Simulation summary

* VGe2/4H-SiC (000-1): r²SCAN with HSE06 band edges (remark: this method failed its lab check) electron barrier 1.95 eV, hole barrier 1.19 eV
* a-Ta0.7Ti0.3O2.35 on a 4H-SiC substrate: r²SCAN with hybrid band edges (remark: a learned potential made the glass; this method failed a lab check: barrier for electrons) electron barrier -0.061 eV
* Y3Si5/4H-SiC (0001): r²SCAN with HSE06 band edges (remark: this method failed its lab check) electron barrier 0.94 eV, hole barrier 2.19 eV
* AuSn/InP (110): r²SCAN with HSE06 band edges (remark: this method failed its lab check) electron barrier 0.46 eV, hole barrier 0.87 eV
* LiTaO3 (10−10) with an Os (0001) overlayer: r²SCAN+rVV10 with HSE06 band edges electron barrier 1.64 eV
* Hf2Ga3/CdSe (000-1): r²SCAN with HSE06 band edges (remark: this method failed its lab check) electron barrier 0.01 eV, hole barrier 1.40 eV
* a-SiO2 on an InAs substrate: r²SCAN with hybrid band edges (remark: a learned potential made the glass; this method failed its lab check) electron barrier 5.046 eV, hole barrier 4.548 eV
* NbCr2/AlN (000-1): r²SCAN with HSE06 band edges (remark: this method failed its lab check) electron barrier 2.04 eV, hole barrier 3.57 eV
* Fe3N/β-Ga2O3 (100): r²SCAN with HSE06 band edges (remark: this method failed its lab check) electron barrier 0.27 eV, hole barrier 3.92 eV
* β-silicon nitride-structured Si3N4 (10−10) with a CuAu (101) overlayer: r²SCAN+rVV10 with HSE06 band edges electron barrier 3.59 eV
* amorphous Hf0.5Y0.5O1.07N0.46 on GaN: r²SCAN with hybrid band edges (remark: a learned potential made the glass; this method failed a lab check: barrier for electrons) electron barrier 1.302 eV
* orthorhombic LaBO3 (011) with a trigonal Sb2Te (0001) overlayer: r²SCAN+rVV10 with HSE06 band edges (remark: this method failed a lab check: a barrier's change between two metals on one substrate) electron barrier 4.81 eV, hole barrier 1.93 eV